Calculations on C3 Ti1 V1 W1 (P3m1, no. 156) ((101̄0) biaxial strain, ε = +1%) with PET-OMAD-S (machine-learned potential) yield a cell volume per atom of 9.7 Å³ per atom.
Calculations on Pt2 Se6 Ti1 (P3̄m1, no. 164) with rev-vdW-DF2 yield a cell volume per atom of 21.8 Å³ per atom.
Calculations on Au1 Ca1 Sn1 Zn2 (I4mm, no. 107) with r2SCAN yield a cell volume per atom of 21.4 Å³ per atom.
With vdW-DF2, we obtain for As5 P3 (P1, no. 1) a cell volume per atom of 26.1 Å³ per atom.
With PET-OMAD-S (machine-learned potential), we obtain for ordered Mg₀.₅Zn₀.₅O (P4̄m2, no. 115) a cell volume per atom of 11.9 Å³ per atom.
Calculations on Al2 Ir3 Mn3 Ta3 Tl1 (Imm2, no. 44) with SevenNet-0 (machine-learned potential) yield a cell volume per atom of 15.2 Å³ per atom.
Calculations on Ca2 La1 O6 Ta1 (R3̄, no. 148) with SevenNet-0 (machine-learned potential) yield a cell volume per atom of 14.7 Å³ per atom.
Calculations on Ge2Si (P-3m1) (+0.75% biaxial strain in the (0001) plane) with r2SCAN yield a cell volume per atom of 22.1 Å³ per atom.
Calculations on In1 Sc2 Zr1 (P4/mmm, no. 123) ((001) biaxial strain, ε = -2%) with r2SCAN yield a cell volume per atom of 22.9 Å³ per atom.
With LC-ωPBE, we obtain for pirquitasite (Ag₂ZnSnS₄) (I4̄, no. 82) (P = 8 GPa) a cell volume per atom of 20.4 Å³ per atom.
Calculations on Ni1 Pd2 Ru5 (I4/mmm, no. 139) with r2SCAN yield a cell volume per atom of 13.5 Å³ per atom.
With HSE06, we obtain for Co1 Cu2 O4 Sr1 (P4/mmm, no. 123) a cell volume per atom of 13.5 Å³ per atom.
Calculations on YSn3As4 (Pm-3m) with r2SCAN yield a cell volume per atom of 24.3 Å³ per atom.
Calculations on Ni2 P2 Zr1 (I4/mmm, no. 139) with CHGNet 0.3.0 (machine-learned potential) yield a cell volume per atom of 13.2 Å³ per atom.
With PBEsol, we obtain for Al2 Fe1 (Fddd, no. 70) a cell volume per atom of 12.6 Å³ per atom.
Calculations on Si2 Sn1 (Imma, no. 74) ((001) biaxial strain, ε = -2.25%) with PBEsol yield a cell volume per atom of 23.5 Å³ per atom.
With PET-OMAD-S (machine-learned potential), we obtain for Au1 Bi1 Cs1 Li1 (Ama2, no. 40) a cell volume per atom of 34.6 Å³ per atom.
With PET-MAD-S 1.6 (machine-learned potential), we obtain for vacancy-ordered double perovskite Cs₂HfBr₆ (Fm3̄m, no. 225) a cell volume per atom of 36.2 Å³ per atom.
Calculations on Al1 As2 B1 (R3m, no. 160) (ε_[11̄00] = -2%, uniaxial) with PBEsol yield a cell volume per atom of 17.9 Å³ per atom.
Calculations on Al2 Ir1 Ru2 Ti1 (Cmmm, no. 65) with PBEsol yield a cell volume per atom of 13.6 Å³ per atom.
Calculations on ZrSnSe4 (P2/m) with r²SCAN+D3(BJ) yield a cell volume per atom of 26.1 Å³ per atom.
Calculations on Mg1 Pd2 Pt2 (Immm, no. 71) with HSE06 yield a cell volume per atom of 15.2 Å³ per atom.
With PBEsol, we obtain for Cr1 Hf2 Mo3 (R3̄m, no. 166) a cell volume per atom of 16.7 Å³ per atom.
Calculations on Ag3 La2 Pt4 Zn1 (C222, no. 21) ((100) biaxial strain, ε = +2%) with r2SCAN yield a cell volume per atom of 20.9 Å³ per atom.
Calculations on C1 Si1 Sn2 (P3m1, no. 156) with r2SCAN yield a cell volume per atom of 21.4 Å³ per atom.
Calculations on Cr1 Mn1 Nb2 (Fm3̄m, no. 225) (ε_[001] = -1%, uniaxial) with SCAN+rVV10 yield a cell volume per atom of 14.2 Å³ per atom.
With MACE-MPA-0+D3(BJ) (machine-learned potential), we obtain for As1 Ge2 P1 Se2 (P1̄, no. 2) a cell volume per atom of 23.5 Å³ per atom.
With PET-OMAD-S (machine-learned potential), we obtain for Ba1 O3 Ta1 (Pm3̄m, no. 221) a cell volume per atom of 13.5 Å³ per atom.
With HSE06, we obtain for Sr2BiNbO6 (C2/m) a cell volume per atom of 14.7 Å³ per atom.
Calculations on F3 I1 Zn2 (Cm, no. 8) with vdW-DF3-opt1 yield a cell volume per atom of 20.7 Å³ per atom.
Calculations on Al1 O3 Sb1 (R3m, no. 160) with WC yield a cell volume per atom of 11.1 Å³ per atom.
With HSE06, we obtain for ordered CdSe₀.₂Te₀.₈ (R3m, no. 160) ((0001) biaxial strain, ε = -1%) a cell volume per atom of 33.6 Å³ per atom.